We ran r2SCAN on SiC (silicon carbide) in P6_3mc (wurtzite phase, under uniaxial tensile stress in the [0001] direction) and found that its shortest Si–C bond length at peak stress among bonds present in the unstrained crystal is 1.89 Å and its d_max(Si–C) at peak stress over pairs that are neighbors at zero strain is 2.24 Å.